r²SCAN+rVV10 predicts that XeF$_2$/m-ZrO$_2$($\bar{1}$11) (clean surface) (coverage 0.75 per nm², reacted: split into Xe (on Zr) and 2 × F (on Zr), 2 Xe-F bonds opened) (remark: not checked against measurements; other products may be lower) has a reactive adsorption energy from the gas (negative if exothermic) of -2.93 eV.
DFT (PBEsol) predicts that the band of the O-H stretch of hydrogen-bonded OH bonded to Hf and Si (one mode per cell) at the reacting site before the step O-HfCl3* + N2H4 → O-HfCl2(NHNH2)* + HCl (earlier: HfCl4 binds at O-H and loses Cl as HCl) on α-cristobalite SiO2(101) with 4.9 single silanols per nm² (1.6 nm² cell) (remark: such values missed their lab check in r2SCAN+rVV10) has a harmonic wavenumber of 3267 cm-1.
rev-vdW-DF2//r²SCAN+rVV10 predicts that the reaction [C5H13O2Si]* + Ru(tmm)(CO)3 → [C5H13O2Si]Ru(tmm)(CO)2* + CO (Ru(tmm)(CO)3 = tricarbonyl(trimethylenemethane)ruthenium) at a full inhibitor layer of trimethoxy(propyl)silane (bound by Si(nPr)(OMe)3 + H* → SiC5H13O2* + CH4O; 1.8 per nm²), less one molecule per cell, on TiN(111), with a full layer of O in the places of the next N, and H on one O in three (1.62 nm² cell) (remark: not checked against measurements) has a transition-state energy (relative to the separated reactants) of 1.21 eV, an activation barrier (from the adsorbed state) of 1.89 eV, a reaction energy (from the separated reactants to the adsorbed products) of 0.94 eV and a reaction energy (from the separated reactants to the separated products) of 1.19 eV.
r²SCAN+rVV10 predicts that wurtzite GaN with Zn on 8.33% of the cation sites and Zr on 8.33% of the cation sites (stress-free, one quasi-random Ga40Zn4Zr4N48 cell, uniform polarization reversal through the layered hexagonal structure) has a mean travel of the anions relative to the cations of 1.240 Å and an effective charge of an anion over its travel of -2.98 e.
a mean-field microkinetic model on rev-vdW-DF2 (worse than guessing on published processes) gives thermal ALD of Ru on Ru(0001) from Ru(tmm)(CO)3, then O3 (doses: 10 Pa for 2 s then 100 Pa for 10 s, with 5 s purges, tmm: trimethylenemethane) (remark: this model missed its lab check; the model has no sink for the precursor's carbon, so any that stays limits growth; self-limited growth; the precursor alone deposits more if its residues can form a compound) a net Ru growth per cycle (400 °C) of 5.4 atoms/nm².
RPBE//rev-vdW-DF2 predicts that the CHCHCHCC/Cu(111) adsorption system (remark: the same calculation in rev-vdW-DF2 missed its lab check) has a formation energy (against CH4(g) and H2(g)) of 9.34 eV.
HSE06 ΔSCF on r²SCAN+rVV10 geometries gives a surface As atom (bonded to Ga and 2 In; level with the surface's top heavy atom; one of 3 alike) of bare In0.5Ga0.5As(110) (remark: its lab check passed, but had no case like this; the alloy is an ordered stand-in) a core-level As 3d5/2 binding-energy shift (relative to the substrate's own line) of -0.18 eV.
rev-vdW-DF2 gives Ru-substituted θ-CuAl$_2$(001) (Al-terminated, one Al → Ru, site depth 4.7 Å) a height of Ru above the clean surface's top atoms of -4.79 Å, a displacement of Ru from the lattice site of 0.37 Å, a distance from Ru to the nearest Al of 2.45 Å, a distance from Ru to the nearest Cu of 2.72 Å, a Bader charge of Ru of -1.48 e and a largest displacement of a host atom of 0.29 Å.
B2GP-PLYP-D3(BJ)//ωB97X-D3(BJ) predicts that gaseous SnMe4 (name: tetramethyltin) (remark: not checked against measurements) has a vertical ionization energy of 9.57 eV and an adiabatic ionization energy of 8.56 eV.
LAK on r²SCAN geometries predicts that an O atom (bonded to 2 In, 1 Ga and 1 Zn; 3.09 Å from the defect) at an O vacancy holding one H (charge -1; as H on metal; the missing O was bonded to 1 In, 1 Ga and 1 Zn; nearest metals In at 1.8 Å, Zn at 1.9 Å, Ga at 2.1 Å, In at 2.7 Å and In at 3.5 Å) in a-InGaZnO$_4$ (remark: such values missed their lab check; a learned potential made the glass; it may ionize in a larger cell; metals trap two of the electrons, and in HSE06 such forms are almost never as stable as charge +1) has a quadrupole coupling C_Q of ¹⁷O of -3.22 MHz.
ωB97X-D3(BJ) gives gaseous CHBrI⁻ (singlet, anion of: bromoiodomethyl radical) a Hirshfeld charge on the C atom of -0.35 e, a Hirshfeld charge on the H atom of -0.01 e, a Hirshfeld charge on the Br atom of -0.30 e and a Hirshfeld charge on the I atom of -0.33 e.
rev-vdW-DF2 gives the reaction AlH3(N(CH3)3)* → AlH2(N(CH3)3)* + H* on Ir(111) precovered with 11.6 F per nm² (1.03 nm² cell) (remark: this method missed its lab check on clean surfaces' barriers; it may split as it lands; the saddle has no imaginary mode on a rigid slab) an activation barrier from the adsorbed reactant of 0.15 eV.
DFT (r2SCAN) predicts that interstitial H in a TiN(001)/a-Al$_2$O$_3$/TiN(001) stack (1.1 Å from the electrode's outer plane at interface 1, 8.6×10¹³ per cm²) (remark: one site in one model; only its sign was checked against measurements) has a shift of the electron barrier (positive if the effective work function rises) of -0.07 eV.
r²SCAN+rVV10 predicts that a free-standing (111) film of 5 cation layers cut from non-polar orthorhombic (Pbcn) HfO2 (indexed on a 4.9 × 5.7 × 5.2 Å cell, at +3% biaxial strain, bare) (remark: not checked against measurements; the k-mesh can miss a band edge) has an ionisation energy (mean of both faces) of 6.86 eV, an electron affinity (mean of both faces) of 2.53 eV and a theoretical band gap (counting any surface states) of 4.34 eV.
HSE06 on r²SCAN geometries predicts that an O atom (bonded to 4 Zn; 2.85 Å from the defect) at an O vacancy (charge 0; the missing O was bonded to 1 In and 3 Zn; nearest metals In at 1.7 Å, Zn at 1.8 Å, Zn at 1.9 Å, Zn at 2.3 Å and Zn at 3.4 Å) in amorphous indium zinc oxide with an atomic In:Zn ratio of 1:3 (remark: such values missed their lab check; a learned potential made the glass) has a quadrupole coupling C_Q of ¹⁷O of 2.62 MHz.
r²SCAN+rVV10 predicts that tetragonal (P42/nmc) ZrO2 with Ce on 12.5% of the cation sites (clamped to the polar phase's (001) plane at -2% biaxial strain, in its own lowest orientation, one quasi-random Zr28Ce4O64 cell) (remark: not checked against measurements) has a mean optical permittivity of 5.36.
ωB97M-V/SMD//B3LYP-D4 with no outer waters predicts that the TaO(OH)$_5$²⁻ ion in water solution (octahedral, singlet) has a HOMO energy of -9.617 eV, a LUMO energy (may be a diffuse state) of 0.938 eV, a continuum solvation energy of -938.2 kJ/mol and a dipole moment (about the center of mass) of 7.59 D.
hybrid DFT (HSE06) predicts that LaPdSb$_2$ (P4/nmm) (r2SCAN structure) (remark: without dispersion, so weakly bound layers or chains may lie too far apart) has a product ρλ of resistivity and mean free path (constant mean free path, along a) of 14.0 ×10⁻¹⁶ Ω m², a product ρλ of resistivity and mean free path (constant mean free path, along c) of 61.4 ×10⁻¹⁶ Ω m² and a product ρλ of resistivity and mean free path (constant mean free path, from the conductivity's mean over directions) of 18.8 ×10⁻¹⁶ Ω m².
r²SCAN+rVV10 gives an inhibitor layer of acetylacetone (enol) (bound by Hacac → C5H7O2* + H*) on bare TiSi$_2$(001) in the C54 phase (1.57 nm² cell, 0.6 molecules per nm²) (remark: the slab has a lower form) a fraction of the surface covered by the molecules' van der Waals spheres of 0.23, a diameter of the widest opening of 8.7 Å and a mean height of the molecules' top atoms above the surface of 5.0 Å.
rev-vdW-DF2//r²SCAN+rVV10 gives the removal of one surface atom as NiI2(g) on initially bare NiSi(010), in the setting Pnma, whose b is the shortest axis, after adsorbing 7.1 I per nm² (1.13 nm² cell) (remark: not checked against measurements; a rebuilt layer, which a real surface needn't reach; an upper bound; the starting surface has a lower form) a removal energy (at the easiest site found, with any ligands taken from the surface) of 4.15 eV.
r²SCAN+rVV10//PBE0-D3(BJ) gives the gas-phase reaction Al(MeCp) → Al + MeCp (remark: not checked against measurements) a reaction enthalpy at 298 K of 374.5 kJ/mol.
LC-ωPBE-D3(BJ)/SMD//B3LYP-D4 gives acid hydrolysis of the Si–C bond in the SiCN cluster model Si(NH$_2$)$_3$-CH$_2$SiH$_3$ by aqueous H$_3$O⁺ (3 further explicit waters, etchant at 1 mol/L, associative path) (remark: this method missed its lab check) a Gibbs energy of the reactant complex relative to the separated reactants (25 °C) of -30.2 kJ/mol, a Gibbs energy of the first transition state relative to the separated reactants (Si-O forms and 2 H transfers, 25 °C) of 20.6 kJ/mol, a Gibbs energy of the first intermediate relative to the separated reactants (adduct, 25 °C) of -87.2 kJ/mol, a Gibbs energy of the second transition state relative to the separated reactants (Si-O forms and 2 H transfers, 25 °C) of -10.4 kJ/mol, a Gibbs energy of the second intermediate relative to the separated reactants (adduct, 25 °C) of -92.4 kJ/mol and a Gibbs energy of the third transition state relative to the separated reactants (Si-C breaks and H transfer, 25 °C) of 54.4 kJ/mol.
vdW-DF2 gives pyridine adsorbate on a bare Mo(110) slab (coverage 0.89 per nm², intact) a shortest bond from adsorbate N to surface Mo of 2.18 Å.
DD-PBE0 on HSE06 geometries predicts that the Mg$_\text{Ga}$-v$_\text{Ga}$ complex in wurtzite GaN (P6$_3$mc) (charge -1, spin 3/2, about C1 symmetry, nucleus: Ga with 4 N at 1.93 to 1.95 Å, 3.85 Å from the atom with the most spin) has a quadrupole coupling eQVzz/h of ⁶⁹Ga of 10.6 MHz and a net spin on the atom (in its Voronoi cell) of -0.003 electrons.
PBE0-D3(BJ)//ωB97X-D3(BJ) predicts that gaseous NMe2 (name: dimethylaminyl radical) (remark: a ground state's spin is unsure; the ion is taken intact, though it has a lower isomer) has an adiabatic ionization energy of 8.69 eV.
B3LYP-D4/C-PCM with no outer waters predicts that [Cd(C$_6$H$_5$O$_7$)(H$_2$O)$_5$]- in aqueous media (capped trigonal prismatic, singlet, ligand bound by 1 alcohol OH and 1 carboxyl O, protonated at coordinated alcohol O; ligand, in any protonation state: citrate) has a O-H bond length of the most positive H of 0.971 Å, a zero-point energy of 628.8 kJ/mol and a coordination number of Cd of 7.
DFT (r2SCAN) predicts that a free-standing (100) slab, 0.43 nm thick, of Mo$_3$Al (Pm$\bar{3}$n) (3 atomic layers, both faces Al/Mo-terminated) (remark: magnetic here, unlike the bulk, perhaps spuriously; functionals differ widely on its moments) has a largest atomic magnetic moment of 0.22 μB, a lowest atomic magnetic moment (negative if opposed to the largest) of -0.10 μB and a net sum of the atomic magnetic moments (per 7-atom cell) of 0.78 μB.
ωB97X-D3(BJ) gives gaseous CH2FCF2 (name: 1,1,2-trifluoroethyl radical) a least positive Hirshfeld charge on one F atom of -0.12 e, a most positive Hirshfeld charge on one F atom of -0.06 e, a Hirshfeld charge on the C atom that bears no H of 0.11 e, a Hirshfeld charge on the CH2 group of 0.14 e, a lowest Hirshfeld spin population on one F atom of 0.05 and a highest Hirshfeld spin population on one F atom of 0.11.
CCSD(T)//ωB97X-D3(BJ) gives the gas-phase dissociative electron attachment e⁻ + BCl2(SMe) → BCl2 + SMe⁻ (remark: not checked against measurements) a thermochemical threshold energy at 0 K of 2.63 eV.
r²SCAN-D4/SMD//B3LYP-D4 predicts that the oxidation of the germanium–hydrogen bond of GeF$_3$-H with H$_2$O$_2$ in aqueous medium (3 further explicit waters, etchant at 1 mol/L, multistep oxidation) (remark: this method missed its lab check; ωB97M-V's barriers for Ge and SiGe are far above those from measured etch rates) has a Gibbs energy barrier at 25 °C (largest rise from the reactants or any minimum reached first) of 57.0 kJ/mol and a log10 of the Eyring rate per bond in s⁻¹ (25 °C, 1 mol/L of etchant) of 2.8.
RPBE//rev-vdW-DF2 gives the elementary step Al(CH$_3$CH(CH$_2$)CH$_3$)3* + TiF$_4$* → Al(CH$_3$CH(CH$_2$)CH$_3$)3F* + TiF$_3$* on γ-TiAl(110) with Al termination (remark: a lower path, on which other bonds change too, may exist; a much lower path may exist; further bonds break past the saddle) an activation barrier from the separately adsorbed reactants of 2.13 eV.
ωB97M-V//ωB97X-D3(BJ) gives the gas-phase dissociation NbCl4(NCO)⁺ → NbCl3(NCO)⁺ + Cl (remark: not checked against measurements) a dissociation energy at 0 K of 0.47 eV.